| Compound | System | Functional | Remark | ΔG⦵ at 25 °C [kJ mol⁻¹] |
|---|---|---|---|---|
| aqueous conversion of [YCl2(OH)(H2O)4] (pentagonal bipyramidal, singlet) to [YCl2(OH)(H2O)5] (dodecahedral, singlet) | liquid water as the balancing species | PBE0-D3(BJ)/SMD//B3LYP-D4 with no outer waters | not checked against measurements | 8.5 |
| aqueous conversion of [WO(C6H6O7)(OH)2] (distorted octahedral, singlet, ligand bound by 1 alcohol O and 2 carboxyl O, protonated at carboxyl O ×2) to [WO(C6H6O7)(OH)2(H2O)] (octahedral, singlet, ligand bound by 1 alcohol O and 1 carboxyl O, protonated at carboxyl O ×2) | balanced by liquid water; ligand, in any protonation state: citrate | PBE0-D3(BJ)/SMD//B3LYP-D4 with no outer waters | not checked against measurements | 23.0 |
| the aqueous conversion of [In(C2H3N)(H2O)5]³⁺ (octahedral, singlet, ligand bound by 1 N) to [In(C2H3N)(H2O)6]³⁺ (pentagonal bipyramidal, singlet, ligand bound by 1 N) | balanced by liquid water; ligand, in any protonation state: acetonitrile | r²SCAN-D4/SMD//B3LYP-D4 with no outer waters | not checked against measurements | 15.9 |
| the aqueous conversion of [As(C6H4O2)(OH)] (trigonal pyramidal, singlet, ligand bound by 2 phenolic O) to [As(C6H5O2)(OH)2] (trigonal pyramidal, singlet, ligand bound by 1 phenolic O, protonated at phenolic O) | balanced by liquid water; ligand, in any protonation state: catecholate | ωB97M-V/SMD//B3LYP-D4 with no outer waters | not checked against measurements | 22.5 |
| aqueous conversion of [CeCl2(OH)(H2O)5] (dodecahedral, doublet) to [CeCl2(OH)(H2O)4] (pentagonal bipyramidal, doublet) | liquid water as the balancing species | ωB97M-V/SMD//B3LYP-D4 with no outer waters | not checked against measurements | 2.5 |
| the aqueous conversion of [Cu(C2H2O2S)(H2O)2]⁻ (distorted T-shaped, singlet, ligand bound by 1 thiol S) to [Cu(C2H2O2S)(H2O)]⁻ (T-shaped, singlet, ligand bound by 1 carboxyl O and 1 thiol S) | balanced by liquid water; ligand, in any protonation state: thioglycolate | LC-ωPBE-D3(BJ)/SMD//B3LYP-D4 with no outer waters | not checked against measurements | -12.7 |
| aqueous conversion of [La(C2H6O7P2)(H2O)6]⁺ (square antiprismatic, singlet, ligand bound by 2 phosphoryl O, protonated at alcohol O and phosphoryl O ×2) to [La(C2H6O7P2)(H2O)5]⁺ (dodecahedral, singlet, ligand bound by 1 alcohol OH and 2 phosphoryl O, protonated at coordinated alcohol O and phosphoryl O ×2) | balanced by liquid water; ligand, in any protonation state: 1-hydroxyethane-1,1-diphosphonate | ωB97M-V/SMD//B3LYP-D4 with no outer waters | not checked against measurements | 6.5 |
| aqueous conversion of [In(C2O4)3]³⁻ (distorted octahedral, singlet, ligand bound by 6 carboxyl O) to [In(C2O4)3(H2O)]³⁻ (capped trigonal prismatic, singlet, ligand bound by 6 carboxyl O) | balanced by liquid water; ligand, in any protonation state: oxalate | ωB97M-V/SMD//B3LYP-D4 with no outer waters | not checked against measurements | 20.3 |